rhombohedral B$_{2}$CdGeO$_{6}$ in R-3, #148 / HSE / calculated smallest direct gap 5.815 eV
NaBrF2 in P63/mmc / LDA / formation energy -1.90 eV/atom
TiGe2O6 in P-31m / SevenNet-l3i5 (machine-learned potential) / lowest optical phonon at the zone centre (negative if imaginary) 151.6 cm⁻¹
monoclinic FeNi$_{2}$Te$_{4}$ in C2/m, #12 / PBEsol+DMFT / largest lasting moment of a d shell in the paramagnet 0.721 μB / largest instantaneous moment of a d shell 1.817 μB / mass enhancement of the quasiparticles 1.523